DFT results

When a C atom (bonded to 3 H and Si; one of 3 alike) of intact adsorbed SiMe3Cl on adsorbate-free Cu (100) facet (coverage 0.99 per nm²) is calculated with r2SCAN on r2SCAN+rVV10 geometries, the ground-state Bader charge of C is -0.77 e and the spread of the C 1s initial-state shifts across like atoms (highest minus lowest) is 0.15 eV.